DFT results

With GW (G0W0 from r2SCAN), we obtain for Li6O(PO4)Cl (space group F-43m) a calculated least direct gap of 9.01 eV, a quasiparticle weight at valence top of 0.80 and a quasiparticle weight at conduction bottom of 0.86.

Calculations on MoSAt (space group F-43m) with r2SCAN+rVV10 yield a calculated least direct gap of 1.02 eV, a calculated band gap with spin-orbit coupling of 0.36 eV and a calculated least direct gap with spin-orbit coupling of 0.97 eV.

Calculations on Ba$_4$YSbO$_8$ (space group Cmmm, no. 65) with hybrid DFT (HSE06) yield a calculated least direct gap of 4.90 eV, a calculated band gap with spin-orbit coupling of 4.69 eV and a calculated least direct gap with spin-orbit coupling of 4.90 eV.

Calculations on CeMgS$_3$ (space group P2$_1$/m, no. 11) with hybrid DFT (HSE06) yield a calculated least direct gap of 0.86 eV, a calculated band gap with spin-orbit coupling of 0.71 eV and a calculated least direct gap with spin-orbit coupling of 0.75 eV.

With hybrid DFT (HSE06), we obtain for Mn(H2PO2)2 (space group R-3) a calculated least direct gap of 5.21 eV.

With hybrid DFT (HSE06), we obtain for RbSnSeS2 (space group P-1) a calculated least direct gap of 2.42 eV, a calculated band gap with spin-orbit coupling of 2.17 eV and a calculated least direct gap with spin-orbit coupling of 2.41 eV.

With hybrid DFT (HSE06), we obtain for ordered Na$_{0.75}$Li$_{0.25}$At (space group Cmmm, no. 65) a calculated least direct gap of 3.44 eV, a calculated band gap with spin-orbit coupling of 2.44 eV and a calculated least direct gap with spin-orbit coupling of 2.44 eV.

With hybrid DFT (HSE06), we obtain for RbAuBr$_2$Cl (space group I4/mmm, no. 139) a calculated least direct gap of 0.65 eV, a calculated band gap with spin-orbit coupling of 0.57 eV and a calculated least direct gap with spin-orbit coupling of 0.62 eV.

With hybrid DFT (HSE06), we obtain for BaSrMgAs$_2$ (space group Cmc2$_1$, no. 36) a calculated least direct gap of 1.66 eV and a calculated band gap with spin-orbit coupling of 1.62 eV.

Calculations on Sr$_7$ZrN$_6$ (space group Pbcn, no. 60) with DFT (r2SCAN) yield a calculated least direct gap of 1.48 eV.

With hybrid DFT (HSE06), we obtain for Ba$_2$InGaS$_5$ (space group Cmc2$_1$, no. 36) a calculated least direct gap of 2.68 eV and a calculated band gap with spin-orbit coupling of 2.66 eV.

Calculations on AgVOF4 (space group P21/c) with GW (G0W0 from r2SCAN) yield a calculated least direct gap of 3.65 eV, a quasiparticle weight at valence top of 0.68, a quasiparticle weight at conduction bottom of 0.68, a calculated band gap with spin-orbit coupling of 3.58 eV and a calculated least direct gap with spin-orbit coupling of 3.58 eV.

Calculations on Cs3NdNb2O8 (space group P-3m1, no. 164) with hybrid DFT (HSE06) (remark: 4f levels left out) yield a calculated least direct gap of 5.92 eV.

Calculations on C6H22Cl4N2Sn (space group P-1) with hybrid DFT (HSE06) yield a calculated least direct gap of 5.69 eV, a calculated band gap with spin-orbit coupling of 5.69 eV and a calculated least direct gap with spin-orbit coupling of 5.69 eV.

With hybrid DFT (HSE06), we obtain for Na$_2$CuSi$_4$O$_{10}$ (space group P$\bar{1}$, no. 2) a calculated least direct gap of 4.66 eV.

With hybrid DFT (HSE06), we obtain for KCaSiO3(OH) (space group P21) a calculated least direct gap of 6.12 eV and a calculated band gap with spin-orbit coupling of 6.12 eV.

Calculations on Al(TeO$_3$)F (space group P2$_1$/c, no. 14) with GW (G0W0 from r2SCAN) yield a calculated least direct gap of 6.52 eV, a quasiparticle weight at valence top of 0.79, a quasiparticle weight at conduction bottom of 0.83, a calculated band gap with spin-orbit coupling of 6.41 eV and a calculated least direct gap with spin-orbit coupling of 6.42 eV.

Calculations on MnSn2SbTe5 (space group Cmc21) with hybrid DFT (HSE06) yield a calculated least direct gap of 0.41 eV.

With hybrid DFT (HSE06), we obtain for Ca$_5$Sb$_4$ (space group Cmce, no. 64) a calculated least direct gap of 0.77 eV, a calculated band gap with spin-orbit coupling of 0.28 eV and a calculated least direct gap with spin-orbit coupling of 0.70 eV.

Calculations on Na$_3$Ca$_2$PaTe$_6$ (space group C2/m, no. 12) with hybrid DFT (HSE06) yield a calculated least direct gap of 2.33 eV, a calculated band gap with spin-orbit coupling of 1.97 eV and a calculated least direct gap with spin-orbit coupling of 2.07 eV.

With hybrid DFT (HSE06), we obtain for Ba$_6$RhAs$_2$Br$_3$ (space group C2/m, no. 12) a calculated least direct gap of 2.01 eV and a calculated band gap with spin-orbit coupling of 1.99 eV.

Calculations on Tl2W2O7 (space group P21/c) with DFT (r2SCAN) yield a calculated least direct gap of 2.56 eV and a calculated band gap with spin-orbit coupling of 2.30 eV.

With r2SCAN+rVV10, we obtain for Sr(O2)Br2 (space group C2/m) a calculated least direct gap of 3.23 eV.

Calculations on KGaCr2O8 (space group C2/m) with hybrid DFT (HSE06) yield a calculated least direct gap of 3.88 eV and a calculated band gap with spin-orbit coupling of 3.74 eV.